wurtzite GaN (P63mc), Mn on Ga's site next to Si on Ga's site, charge 0, spin 5/2, about Cs symmetry, nucleus: Ga with 4 N at 1.91 to 1.96 Å, 3.18 Å from the atom with the most spin by PBEsol on HSE06 geometries → ⁶⁹Ga quadrupolar coupling constant C_Q -10.0 MHz, atomic spin population (Voronoi partitioning) 0.013 electrons